DFT results

Task: estimate the HSE03 result for BaHOAt [C2/m].
Answer: calculated band-gap energy 3.80 eV

Q: What does B3PW91 give for ordered Ga0.5Al0.5Sb [I-42d, No. 122] (remark: doubtful: it includes the strain energy of another functional's geometry)?
A: The energy relative to the P-4m2 phase is 2.30 meV atom⁻¹.

Task: estimate the GGA-PBEsol result for ReAlPb [I4mm, No. 107].
Answer: ΔHf 0.37 eV per atom

Task: estimate the HSE06 hybrid DFT result for Ni2SnO4 [Fd-3m] (on the lattice of Ni2GeO4) (remark: without LO-TO splitting).
Answer: highest phonon wavenumber at q = 0 (without LO–TO splitting) 828 1/cm